DFT results

A neutral calcium monovacancy in CaCd$_3$O$_4$ in P4/mmm, no. 123 (supercell size: 32 atoms) was studied in PBEsol, where its N(E) within ~0.4 eV of E$_F$ equals 0.554 states/eV per atom.
Within GFN1-xTB (tight binding), Nb3WS8 in R-3m is found to have a N(E) within ~0.4 eV of E$_F$ of 0.871 states/eV per atom.
A neutral H interstitial in TiNb2WAl12 in Cmm2 (48-atom cell) was studied in LDA, where its N(E) within ~0.4 eV of E$_F$ equals 0.234 states/eV per atom.
Within r2SCAN+SOC, ZrWMo$_2$S$_8$ in P3m1, no. 156 is found to have a N(E) within ~0.4 eV of E$_F$ of 0.135 states/eV per atom.
Within PBEsol, a ruthenium atom occupying a cobalt lattice site (site 3 of 4) in Ir$_3$Co$_4$ in R3m, no. 160 (6.25% Ru doping) is found to have a N(E) within ~0.4 eV of E$_F$ of 1.226 states/eV per atom, a spin polarization ratio near the Fermi energy of -22.66 %, a M$_{tot}$ per cell of 24.32 Bohr magnetons and a largest on-site spin moment of 1.820 Bohr magnetons.
Within r2SCAN, a neutral zirconium monovacancy (14-fold site) in Zr$_6$FeSi$_2$ in P31m, no. 157 (supercell size: 27 atoms) is found to have a N(E) within ~0.4 eV of E$_F$ of 0.932 states/eV per atom.
niggliite (PtSn) was studied in r2SCAN, where its N(E) within ~0.4 eV of E$_F$ equals 0.319 states/eV per atom.
Within r2SCAN, a neutral scandium monovacancy (next to 2 P, 1 S and 3 Se) in Sc$_4$PSe$_2$S in P2/m, no. 10 (supercell size: 32 atoms) is found to have a N(E) within ~0.4 eV of E$_F$ of 0.409 states/eV per atom.
Within r2SCAN+D3(BJ), a neutral Te-on-S antisite (site 5 of 5) in Nb2W2S5Te3 in P3m1 (36-atom cell) is found to have a N(E) within ~0.4 eV of E$_F$ of 0.435 states/eV per atom.
A neutral iron monovacancy in FeSb$_2$O$_6$ in P4$_2$/mnm, no. 136 (supercell size: 36 atoms) was studied in r2SCAN+rVV10, where its N(E) within ~0.4 eV of E$_F$ equals 0.119 states/eV per atom, its spin polarization ratio near the Fermi energy equals -96.26 %, its M$_{tot}$ per cell equals 14.01 Bohr magnetons and its largest on-site spin moment equals 3.979 Bohr magnetons.
La$_3$CoBi in R$\bar{3}$m, no. 166 was studied in OFR2, where its N(E) within ~0.4 eV of E$_F$ equals 0.925 states/eV per atom.
Within HSE06, a lead atom occupying a germanium lattice site in Pd$_6$Ge$_2$As in P31m, no. 157 (1-in-12 replacement) is found to have a N(E) within ~0.4 eV of E$_F$ of 0.194 states/eV per atom.
RbEuS$_2$ in R$\bar{3}$m, no. 166 was studied in PBEsol, where its N(E) within ~0.4 eV of E$_F$ equals 1.346 states/eV per atom, its spin polarization ratio near the Fermi energy equals 97.66 % and its largest on-site spin moment equals 6.345 Bohr magnetons.
Within PBEsol+D3(BJ), Mg$_6$BiSbN in F$\bar{4}$3m, no. 216 is found to have a N(E) within ~0.4 eV of E$_F$ of 0.389 states/eV per atom.
A gallium atom occupying a molybdenum lattice site in γ-MoC (1-in-18 replacement) was studied in r2SCAN, where its N(E) within ~0.4 eV of E$_F$ equals 0.282 states/eV per atom.
A germanium atom occupying an aluminum lattice site in NbAuAl in P$\bar{6}$m2, no. 187 (1-in-12 replacement) was studied in r2SCAN+SOC, where its N(E) within ~0.4 eV of E$_F$ equals 0.596 states/eV per atom.
A phosphorus atom occupying an antimony lattice site in CuSbF$_6$ in Fm$\bar{3}$m, no. 225 (1-in-4 replacement) was studied in r2SCAN, where its N(E) within ~0.4 eV of E$_F$ equals 0.161 states/eV per atom, its spin polarization ratio near the Fermi energy equals -61.49 %, its M$_{tot}$ per cell equals 0.667 Bohr magnetons and its largest on-site spin moment equals 0.285 Bohr magnetons.
Within LDA, a tellurium atom occupying a sulfur lattice site (site 2 of 2) in TaS$_2$ in R$\bar{3}$m, no. 166 (1-in-16 replacement) is found to have a N(E) within ~0.4 eV of E$_F$ of 0.450 states/eV per atom.
IrPdNi2Si2 in P4mm was studied in HISS, where its N(E) within ~0.4 eV of E$_F$ equals 0.245 states/eV per atom.
SrCa$_2$Pt$_8$Pd in C2/m, no. 12 was studied in optB88-vdW, where its N(E) within ~0.4 eV of E$_F$ equals 0.612 states/eV per atom.
Within HSE06, a silver atom occupying a rhodium lattice site (next to 3 Ir and 9 Rh) in IrRh$_4$ in R$\bar{3}$m, no. 166 (1-in-28 replacement) is found to have a N(E) within ~0.4 eV of E$_F$ of 0.878 states/eV per atom.
Sc$_{10}$Ga$_3$As$_3$ in P$\bar{6}$2m, no. 189 was studied in r2SCAN+SOC, where its N(E) within ~0.4 eV of E$_F$ equals 0.632 states/eV per atom.
Within r2SCAN, ScPtAg in P4/nmm, no. 129 is found to have a N(E) within ~0.4 eV of E$_F$ of 0.481 states/eV per atom.
Within r2SCAN+rVV10, an indium atom occupying an iridium lattice site in Ti$_3$IrO in I4/mcm, no. 140 (1-in-8 replacement) is found to have a N(E) within ~0.4 eV of E$_F$ of 0.792 states/eV per atom.
V substituting for Ti in Ti3Cr2Si3 in P63/mcm (1 in 12) was studied in PBEsol, where its N(E) within ~0.4 eV of E$_F$ equals 0.819 states/eV per atom.
Within r2SCAN, Zr$_2$Pt$_2$GaAl in Amm2, no. 38 is found to have a N(E) within ~0.4 eV of E$_F$ of 0.599 states/eV per atom.
Sc2ZnN in Cmcm was studied in PBEsol, where its N(E) within ~0.4 eV of E$_F$ equals 0.507 states/eV per atom.
Within PBEsol, a nickel atom occupying a palladium lattice site (4-fold site) in ZrPd$_6$Si$_4$ in P$\bar{6}$m2, no. 187 (1-in-18 replacement) is found to have a N(E) within ~0.4 eV of E$_F$ of 0.404 states/eV per atom.
Within r2SCAN, a zirconium atom occupying an yttrium lattice site in Mg$_3$YPd$_4$ in P4/mmm, no. 123 (1-in-4 replacement) is found to have a N(E) within ~0.4 eV of E$_F$ of 0.392 states/eV per atom.
Within AM05, an indium atom occupying a silicon lattice site in CsCl-type FeSi (1-in-16 replacement) (remark: doubtful: the average over energy may be far from the value at the Fermi level itself, and can even change the other way) is found to have a N(E) within ~0.4 eV of E$_F$ of 0.345 states/eV per atom.
Within HISS, a copper atom occupying a nickel lattice site in V$_2$NiSi$_2$ in C2/m, no. 12 (1-in-6 replacement) (remark: doubtful: the cell isn't fully relaxed) is found to have a N(E) within ~0.4 eV of E$_F$ of 0.305 states/eV per atom.
Within LDA, neutral gallium on the zirconium site (site 3 of 4) in Zr$_8$Ga$_4$CN$_3$ in P$\bar{3}$m1, no. 164 (supercell size: 48 atoms) is found to have a N(E) within ~0.4 eV of E$_F$ of 0.358 states/eV per atom.